Ta2TiMoO8 (space group Imm2) / DFT-PBE / atomic volume: 12 Å³ per atom
ordered Sc0.8In0.2N (space group Immm, #71), -1.2% [001] uniaxial strain / DFT (LDA) / atomic volume: 11 Å³ per atom